| formula | space group | functional | remark | formation energy [eV/atom] |
|---|---|---|---|---|
| RhIrSrO₆ | P3̄1m | SOGGA | - | -1.26 |
| PbAuAgO₂ | C2/c | MACE-MPA-0 (machine-learned potential) | - | -0.62 |
| Zn₄Hg₂SeTe₅ | P3m1 | DFT (LDA) | - | -0.31 |
| SnAg₄La₅ | P4/mmm | LAK | doubtful: it includes the strain energy of another functional's geometry | -0.30 |
| SnAu₂Sb | Fd3̄m | DFT (LDA) | doubtful: it includes the strain energy of another functional's geometry | 0.05 |
| SnPd₂S₆ | C2/m | TM | doubtful: it includes the strain energy of another functional's geometry | -0.36 |
| SnZrSe₄ | Imm2 | r2SCAN+rVV10 | - | -0.95 |
| InGaS₂ | R3̄m | PET-MAD-S 1.6 (machine-learned potential) | - | -0.56 |